* Tl3Al2GaSe4Te2 (Cm): r²SCAN+D3(BJ) mass per unit volume 6.051 g/cm³, mean nearest-neighbour distance 2.545 angstrom, lattice parameter a 17.07 angstrom, unit cell dimension b 4.036 angstrom, c lattice constant 12.55 angstrom, lattice angle β of the conventional cell 123.9 deg
* O8 Sn3 Zr1 (Immm): HSE06 mass per unit volume 6.491 g/cm³, mean nearest-neighbour distance 2.065 angstrom, lattice parameter a 6.420 angstrom, unit cell dimension b 6.755 angstrom, c lattice constant 6.788 angstrom, avg. distance from Sn to its 6 NNs 2.068 angstrom
* Hf2 Nb1 Pd15 Si3 (Cmmm): r²SCAN mass per unit volume 10.90 g/cm³, mean nearest-neighbour distance 2.552 angstrom, lattice parameter a 5.610 angstrom, unit cell dimension b 16.87 angstrom, c lattice constant 6.863 angstrom, avg. distance from Nb to its 12 NNs 2.796 angstrom
* Hf1 S1 Se5 Sn1 Ti1 (Cm): HSE06+D3 mass per unit volume 5.765 g/cm³, mean nearest-neighbour distance 2.559 angstrom, lattice parameter a 14.18 angstrom, unit cell dimension b 3.675 angstrom, c lattice constant 8.933 angstrom, lattice angle β of the conventional cell 107.2 deg
* As1 La8 P3 Se4 (C2): r²SCAN mass per unit volume 5.825 g/cm³, mean nearest-neighbour distance 3.004 angstrom, lattice parameter a 8.640 angstrom, unit cell dimension b 17.23 angstrom, c lattice constant 7.455 angstrom, lattice angle β of the conventional cell 125.0 deg
* Al1 As2 Ga1 In6 N6 (Cm): r²SCAN+rVV10 mass per unit volume 6.333 g/cm³, mean nearest-neighbour distance 2.110 angstrom, lattice parameter a 11.74 angstrom, unit cell dimension b 7.065 angstrom, c lattice constant 8.494 angstrom, lattice angle β of the conventional cell 130.6 deg
* LuScMn2Ru2Si4 (C222): r²SCAN mass per unit volume 6.878 g/cm³, mean nearest-neighbour distance 2.500 angstrom, lattice parameter a 5.525 angstrom, unit cell dimension b 10.19 angstrom, c lattice constant 5.525 angstrom, avg. distance from Sc to its 16 NNs 3.107 angstrom
* As1 Au3 Ba6 P2 (Immm): r²SCAN mass per unit volume 6.944 g/cm³, mean nearest-neighbour distance 3.410 angstrom, lattice parameter a 5.592 angstrom, unit cell dimension b 7.910 angstrom, c lattice constant 16.78 angstrom, avg. distance from P to its 8 NNs 3.410 angstrom